Calculated properties

Compound  Symmetry  System  Method  Remark  Principal ¹⁹⁵Pt hyperfine value (smallest in size) [MHz]  Principal ¹⁹⁵Pt hyperfine value (middle in size) [MHz]  Principal ¹⁹⁵Pt hyperfine value (largest in size) [MHz]  Core-polarization part of the isotropic ¹⁹⁵Pt hyperfine coupling [MHz]
wurtzite GaN  P63mc  interstitial Pt, charge +1, spin 1/2, about C1 symmetry, nucleus: Pt with 3 N at 1.95 to 2.45 Å and 5 Ga at 2.23 to 2.67 Å, part of the defect and with the most spin  HSE06  transition-metal guests' couplings missed their lab check; much of the isotropic part may be the PAW potential's error; the orbital term is left out, and may be large  -218  -475  -877  -670